Calculations on a neutral S_i center in cubic Rb4VS4 (P-43m, no. 215) (36-atom host supercell) with DFT-PBE yield a largest shift of a host atom of 1.143 Å.
With DFT-PBE, we obtain for a neutral Te_i center in rhombohedral HgZnSTe (R3m, no. 160) (28-atom host supercell) a largest shift of a host atom of 0.946 Å.
With DFT-PBEsol, we obtain for a neutral V_O center (site 4 of 6) in tetragonal Ba2SrTi3O9 (P4mm, no. 99) (30-atom host supercell) a largest shift of a host atom of 0.270 Å.
Calculations on a neutral C_i center in cubic Si4Ge3C (P-43m, no. 215) (32-atom host supercell) with DFT-PBE yield a largest shift of a host atom of 0.697 Å.